First-principles data

Compound & Symmetry & Case & Functional & Result \\
\hline
Sr8SnPbO12 & R-3 & - & hybrid DFT (HSE06) & calculated direct band gap 3.921 eV; median energy of optical transitions 9.942 eV \\
C2H8CdI2N4Se2 & P21/c & on the lattice of C2H8CdI2N4S2 & HSE06+D3 & calculated direct band gap 4.111 eV \\
Cu3LiNa2C6 & R32 & keeping the Na2LiAu3C6 lattice & hybrid DFT (HSE06) & calculated direct band gap 3.307 eV; median energy of optical transitions 7.314 eV \\
Cs2Cu2ZrTe4 & C222 & - & AM05 & calculated direct band gap 0.999 eV \\
Pb2ZrO2Se2 & I4/mmm & +2% uniaxial strain along [110] & DFT (r2SCAN) & calculated direct band gap 2.002 eV \\
ScYCs2Se4 & P-3m1 & +1.2% isotropic strain within the (11-20) plane & hybrid DFT (HSE06) & calculated direct band gap 3.132 eV; strain energy 2.084 meV atom⁻¹; average in-plane stress (tensile positive) 0.933 GPa \\
InSiTe3 & P-31m & -0.5% isotropic strain within the (0001) plane & HSE06+D3 & calculated direct band gap 1.311 eV; strain energy 0.495 meV atom⁻¹; average in-plane stress (tensile positive) -0.502 GPa \\
Mg2CdCl6 & C2/m & - & DFT (LDA) & calculated direct band gap 4.020 eV \\
MgRb2IBr3 & Immm & pressure: 1.5 GPa & M05-2X & calculated direct band gap 7.521 eV \\
C10H6Ga2F4N4 & C2/m & - & DFT (LDA) & calculated direct band gap 3.710 eV \\
SnGeO4 & Cmmm & - & PBEsol0 & calculated direct band gap 3.257 eV \\
Au2ZnGeSe4 & Pmn21 & - & DFT-PBEsol & calculated direct band gap 0.292 eV \\